Simulation summary

According to DD-r²SCAN, Si-site Sc complexed with an interstitial F atom in 4H-SiC (charge-state-specific ground-state geometry) (remark: not checked against measurements) has a lowest eigenvalue of the elastic dipole tensor in charge state +1, with the Fermi level at the VBM (positive for lattice expansion) of 24.5 eV, a middle eigenvalue of the elastic dipole tensor, charge state +1, EF at the valence band maximum (positive for lattice expansion) of 25.4 eV and a highest principal component of the elastic dipole tensor, P_max (charge state +1, Fermi level at the valence band maximum, positive for expansion of the host) of 32.0 eV.
At the HSE06 hybrid DFT level, Si-site Mg complexed with O-site S in α-quartz SiO₂ (charge-state-specific ground-state geometry) (remark: not checked against measurements) shows a lowest eigenvalue of the elastic dipole tensor in charge state -2, with the Fermi level at the VBM (positive for lattice expansion) of 2.4 eV, a middle eigenvalue of the elastic dipole tensor, charge state -2, EF at the valence band maximum (positive for lattice expansion) of 5.4 eV and a highest principal component of the elastic dipole tensor, P_max (charge state -2, Fermi level at the valence band maximum, positive for expansion of the host) of 14.2 eV.
According to HSE06 hybrid DFT, O-site C complexed with Hf-site Sc in ferroelectric orthorhombic HfO₂ (charge-state-specific ground-state geometry) (remark: not checked against measurements) has a lowest eigenvalue of the elastic dipole tensor in charge state +3, with the Fermi level at the VBM (positive for lattice expansion) of 4.4 eV, a middle eigenvalue of the elastic dipole tensor, charge state +3, EF at the valence band maximum (positive for lattice expansion) of 13.0 eV and a highest principal component of the elastic dipole tensor, P_max (charge state +3, Fermi level at the valence band maximum, positive for expansion of the host) of 18.2 eV.
At the DD-r²SCAN level, an interstitial Co atom in cubic BAs (most stable configuration on the diffusion path) (remark: not checked against measurements) shows a lowest principal value of the force dipole tensor at defect charge q = 0 (positive when it dilates the crystal) of 6.4 eV, a median of the three elastic dipole tensor eigenvalues for the defect with charge 0 (positive when the crystal tends to expand) of 7.5 eV and a highest principal component of the elastic dipole tensor, P_max (charge state 0, positive for expansion of the host) of 7.5 eV.
At the r2SCAN meta-GGA level, Ga-site Mg complexed with N-site P in GaN (charge-state-specific ground-state geometry) (remark: the pair may not be bound; not checked against measurements) shows a lowest eigenvalue of the elastic dipole tensor in charge state -1, with the Fermi level at the VBM (positive for lattice expansion) of 19.8 eV, a middle eigenvalue of the elastic dipole tensor, charge state -1, EF at the valence band maximum (positive for lattice expansion) of 20.7 eV and a highest principal component of the elastic dipole tensor, P_max (charge state -1, Fermi level at the valence band maximum, positive for expansion of the host) of 20.7 eV.
According to r2SCAN meta-GGA, a C substitutional complexed with a Pt substitutional in Si (charge-state-specific ground-state geometry) has a lowest eigenvalue of the elastic dipole tensor in charge state -1, with the Fermi level at the VBM (positive for lattice expansion) of -24.7 eV, a middle eigenvalue of the elastic dipole tensor, charge state -1, EF at the valence band maximum (positive for lattice expansion) of -18.0 eV and a highest principal component of the elastic dipole tensor, P_max (charge state -1, Fermi level at the valence band maximum, positive for expansion of the host) of -7.1 eV.
According to HSE06 hybrid DFT, Y-site Mg complexed with an Y vacancy in cubic Y₂O₃ (most stable configuration on the diffusion path) (remark: the pair may not be bound; a rival form or path lies close; not checked against measurements) has a lowest eigenvalue of the elastic dipole tensor in charge state -4, with the Fermi level at the VBM (positive for lattice expansion) of 6.3 eV, a middle eigenvalue of the elastic dipole tensor, charge state -4, EF at the valence band maximum (positive for lattice expansion) of 7.9 eV and a highest principal component of the elastic dipole tensor, P_max (charge state -4, Fermi level at the valence band maximum, positive for expansion of the host) of 16.5 eV.
At the DD-r²SCAN level, Cl on O's site next to Si on Al's site in alpha-Al2O3 (space group R-3c) (in its lowest form at each charge) (remark: the pair may not be bound; not checked against measurements) shows a lowest eigenvalue of the elastic dipole tensor in charge state +2, with the Fermi level at the VBM (positive for lattice expansion) of 7.9 eV, a middle eigenvalue of the elastic dipole tensor, charge state +2, EF at the valence band maximum (positive for lattice expansion) of 11.2 eV and a highest principal component of the elastic dipole tensor, P_max (charge state +2, Fermi level at the valence band maximum, positive for expansion of the host) of 32.1 eV.
At the r2SCAN meta-GGA level, Al-site Be complexed with Al-site Zn in AlN (charge-state-specific ground-state geometry) (remark: the pair may not be bound; not checked against measurements) shows a lowest eigenvalue of the elastic dipole tensor in charge state -2, with the Fermi level at the VBM (positive for lattice expansion) of -10.9 eV, a middle eigenvalue of the elastic dipole tensor, charge state -2, EF at the valence band maximum (positive for lattice expansion) of 7.2 eV and a highest principal component of the elastic dipole tensor, P_max (charge state -2, Fermi level at the valence band maximum, positive for expansion of the host) of 7.5 eV.
At the HSE06 hybrid DFT level, an interstitial K atom in HfSiO₄ (space group I4₁/amd, no. 141) (most stable configuration on the diffusion path) (remark: not checked against measurements) shows a lowest eigenvalue of the elastic dipole tensor in charge state +1, with the Fermi level at the VBM (positive for lattice expansion) of 8.3 eV, a middle eigenvalue of the elastic dipole tensor, charge state +1, EF at the valence band maximum (positive for lattice expansion) of 25.6 eV and a highest principal component of the elastic dipole tensor, P_max (charge state +1, Fermi level at the valence band maximum, positive for expansion of the host) of 27.3 eV.
At the HSE06 hybrid DFT level, Al-site Mg complexed with an interstitial H atom in rhombohedral AlLaO₃ (charge-state-specific ground-state geometry) (remark: rough, as the host's stress is far from linear; not checked against measurements) shows a lowest principal value of the force dipole tensor at defect charge q = 0 (positive when it dilates the crystal) of 6.6 eV, a median of the three elastic dipole tensor eigenvalues for the defect with charge 0 (positive when the crystal tends to expand) of 12.8 eV and a highest principal component of the elastic dipole tensor, P_max (charge state 0, positive for expansion of the host) of 18.3 eV.
At the r2SCAN meta-GGA level, O-site Cl complexed with an O vacancy in bromellite (BeO) (most stable configuration on the diffusion path) (remark: the pair may not be bound; a rival form or path lies close; not checked against measurements) shows a lowest eigenvalue of the elastic dipole tensor in charge state +3, with the Fermi level at the VBM (positive for lattice expansion) of 20.4 eV, a middle eigenvalue of the elastic dipole tensor, charge state +3, EF at the valence band maximum (positive for lattice expansion) of 20.9 eV and a highest principal component of the elastic dipole tensor, P_max (charge state +3, Fermi level at the valence band maximum, positive for expansion of the host) of 36.4 eV.
At the HSE06 hybrid DFT level, Mg on In's site next to N on O's site in bixbyite In2O3 (space group Ia-3) (in its lowest form at each charge) (remark: the pair may not be bound; the supercell may bias an open shell's anisotropy; not checked against measurements) shows a lowest eigenvalue of the elastic dipole tensor in charge state -1, with the Fermi level at the VBM (positive for lattice expansion) of -1.3 eV, a middle eigenvalue of the elastic dipole tensor, charge state -1, EF at the valence band maximum (positive for lattice expansion) of -0.6 eV and a highest principal component of the elastic dipole tensor, P_max (charge state -1, Fermi level at the valence band maximum, positive for expansion of the host) of 0.3 eV.
According to DD-r²SCAN, Hf-site Sc complexed with Hf-site Y in ZrHfO₄ (space group Pc, no. 7) (ordered phase of the alloy, minimum-energy defect configuration at each q) (remark: the pair may not be bound; not checked against measurements) has a lowest eigenvalue of the elastic dipole tensor in charge state -2, with the Fermi level at the VBM (positive for lattice expansion) of 6.7 eV, a middle eigenvalue of the elastic dipole tensor, charge state -2, EF at the valence band maximum (positive for lattice expansion) of 13.8 eV and a highest principal component of the elastic dipole tensor, P_max (charge state -2, Fermi level at the valence band maximum, positive for expansion of the host) of 17.4 eV.
At the HSE06 hybrid DFT level, O-site S complexed with an O vacancy in ZnO (most stable configuration on the diffusion path) (remark: a rival form or path lies close; not checked against measurements) shows a lowest eigenvalue of the elastic dipole tensor in charge state +2, with the Fermi level at the VBM (positive for lattice expansion) of 19.1 eV, a middle eigenvalue of the elastic dipole tensor, charge state +2, EF at the valence band maximum (positive for lattice expansion) of 25.0 eV and a highest principal component of the elastic dipole tensor, P_max (charge state +2, Fermi level at the valence band maximum, positive for expansion of the host) of 26.5 eV.
At the DD-r²SCAN level, Si-site Mg complexed with an interstitial H atom in β-Si₃N₄ (charge-state-specific ground-state geometry) (remark: the pair may not be bound; not checked against measurements) shows a lowest eigenvalue of the elastic dipole tensor in charge state -3, with the Fermi level at the VBM (positive for lattice expansion) of 18.5 eV, a middle eigenvalue of the elastic dipole tensor, charge state -3, EF at the valence band maximum (positive for lattice expansion) of 24.0 eV and a highest principal component of the elastic dipole tensor, P_max (charge state -3, Fermi level at the valence band maximum, positive for expansion of the host) of 29.0 eV.
At the HSE06 hybrid DFT level, Si-site Bi in sinoite (Si₂N₂O) (charge-state-specific ground-state geometry) (remark: not checked against measurements) shows a lowest eigenvalue of the elastic dipole tensor in charge state +1, with the Fermi level at the VBM (positive for lattice expansion) of 6.1 eV, a middle eigenvalue of the elastic dipole tensor, charge state +1, EF at the valence band maximum (positive for lattice expansion) of 8.4 eV and a highest principal component of the elastic dipole tensor, P_max (charge state +1, Fermi level at the valence band maximum, positive for expansion of the host) of 11.2 eV.
According to HSEsol, Cl on O's site next to Zn on Ga's site in β-Ga2O3 (space group C2/m) (in its lowest form at each charge) (remark: not checked against measurements) has a lowest principal value of the force dipole tensor at defect charge q = 0 (positive when it dilates the crystal) of 10.6 eV, a median of the three elastic dipole tensor eigenvalues for the defect with charge 0 (positive when the crystal tends to expand) of 13.5 eV and a highest principal component of the elastic dipole tensor, P_max (charge state 0, positive for expansion of the host) of 14.4 eV.
At the DD-r²SCAN level, an As substitutional complexed with a S substitutional in Ge (charge-state-specific ground-state geometry) shows a lowest eigenvalue of the elastic dipole tensor in charge state +1, with the Fermi level at the VBM (positive for lattice expansion) of -2.6 eV, a middle eigenvalue of the elastic dipole tensor, charge state +1, EF at the valence band maximum (positive for lattice expansion) of -2.6 eV and a highest principal component of the elastic dipole tensor, P_max (charge state +1, Fermi level at the valence band maximum, positive for expansion of the host) of 12.1 eV.
At the r2SCAN meta-GGA level, Hf on La's site next to N on O's site in hexagonal La2O3 (space group P-3m1) (in its lowest form at each charge) (remark: the supercell may bias an open shell's anisotropy; not checked against measurements) shows a lowest eigenvalue of the elastic dipole tensor in charge state -1, with the Fermi level at the VBM (positive for lattice expansion) of -5.3 eV, a middle eigenvalue of the elastic dipole tensor, charge state -1, EF at the valence band maximum (positive for lattice expansion) of -0.9 eV and a highest principal component of the elastic dipole tensor, P_max (charge state -1, Fermi level at the valence band maximum, positive for expansion of the host) of 1.9 eV.
According to r2SCAN meta-GGA, O-site N complexed with O-site N in monoclinic ZrO₂ (charge-state-specific ground-state geometry) (remark: not checked against measurements) has a lowest eigenvalue of the elastic dipole tensor in charge state +4, with the Fermi level at the VBM (positive for lattice expansion) of 1.5 eV, a middle eigenvalue of the elastic dipole tensor, charge state +4, EF at the valence band maximum (positive for lattice expansion) of 11.8 eV and a highest principal component of the elastic dipole tensor, P_max (charge state +4, Fermi level at the valence band maximum, positive for expansion of the host) of 17.4 eV.
At the r2SCAN meta-GGA level, an interstitial S atom in CuAu-I ordered GaInAs₂ (space group P4̄m2, no. 115) (atomically ordered alloy, minimum-energy site along the migration pathway) (remark: a rival form or path lies close; not checked against measurements) shows a lowest principal value of the force dipole tensor at defect charge q = 0 (positive when it dilates the crystal) of 3.1 eV, a median of the three elastic dipole tensor eigenvalues for the defect with charge 0 (positive when the crystal tends to expand) of 5.9 eV and a highest principal component of the elastic dipole tensor, P_max (charge state 0, positive for expansion of the host) of 17.4 eV.
According to r2SCAN meta-GGA, Zn on Ga's site next to interstitial H in zinc-blende GaAs (space group F-43m) (in its lowest form at each charge) has a lowest principal value of the force dipole tensor at defect charge q = 0 (positive when it dilates the crystal) of 3.7 eV, a median of the three elastic dipole tensor eigenvalues for the defect with charge 0 (positive when the crystal tends to expand) of 3.7 eV and a highest principal component of the elastic dipole tensor, P_max (charge state 0, positive for expansion of the host) of 5.5 eV.
At the r2SCAN meta-GGA level, Ge-site Ta complexed with a Ge vacancy in rutile GeO₂ (space group P4₂/mnm, no. 136) (most stable configuration on the diffusion path) (remark: not checked against measurements) shows a lowest eigenvalue of the elastic dipole tensor in charge state -3, with the Fermi level at the VBM (positive for lattice expansion) of 12.2 eV, a middle eigenvalue of the elastic dipole tensor, charge state -3, EF at the valence band maximum (positive for lattice expansion) of 23.0 eV and a highest principal component of the elastic dipole tensor, P_max (charge state -3, Fermi level at the valence band maximum, positive for expansion of the host) of 25.6 eV.